Calculated properties

Compound & Case & Theory & Remark & Result \\
\hline
Cl diffusion along the Σ9 (221)[1-10] symmetric tilt grain boundary in fcc Cu & - & PBEsol & the same calculation in r2SCAN missed its lab check; may depend on the cell's width & migration barrier of the Cl interstitial or interstitialcy (along [1-10]) 0.41 eV \\
Cl diffusion along the coincidence interface between Cu (111) and the O-terminated (0001) face of α-quartz SiO2 & lattices matched 4:1 by surface cells, in-plane rotation 0°, SiO2 lattice strained to fit by 2.8% and 2.8% & r2SCAN & this method missed its lab check; an idealized interface; may depend on the cell's width & migration barrier of the Cl interstitial or interstitialcy (along [-101]) 1.91 eV; migration barrier of the Cl interstitial or interstitialcy (along [1-21]) 1.91 eV \\